Simulation summary

Ti3Ir2NiGa3 (P-62m); DFT-PBEsol; electronic density of states near the Fermi level (within about 0.2 eV): 0.384 states/eV per atom; Hill shear modulus: 93.11 GPa; Young's modulus E in the Hill approximation: 240.1 GPa; C11: 324.9 GPa; C12: 143.3 GPa; C13: 128.0 GPa
ordered AlAs0.5Sb0.5 (P3m1, no. 156); DFT (r2SCAN); mean atomic volume: 26 Å3/atom
Ge2 Pd1 Pt3 (Pmc2_1, no. 26); SevenNet-0 (machine-learned potential) (remark: doubtful: it relaxed to a cell whose proportions differ from the given one's by over 8%); enthalpy of formation: -0.5 eV per atom
Ge1 Ir1 Se1, (001) slab, roughly 14 angstroms thick, using the ordered phase's crystallographic axes; HISS; WF: 4.8 eV
C3 Nb2 V2 (R3m, no. 160), nitrogen replacing carbon (N_C) (site 1 of 3), 1 of 12 replaced; DFT-PBEsol; substitution energy E_sub: -1.4 eV
Ga2Al2PSbAs2 (Pm); GAM; bulk modulus B0: 57 GPa
C6 Si5 Ti1 (R3, no. 146), neutral carbon-on-silicon antisite (C_Si) (site 1 of 3), 48-atom cell, chemical potentials of the pure elements; SG4 (remark: doubtful: it includes the strain energy of another functional's geometry); formation enthalpy: 4.1 eV
Co2 Fe1 Si1 (Fm-3m, no. 225), hafnium replacing iron (Hf_Fe), 1 of 8 replaced; DFT-PBEsol; cell parameter a: 5.594 angstrom; average distance from the impurity site to the 8 nearest atoms: 2.507 angstrom; relative variation of the volume per atom: 2.388 %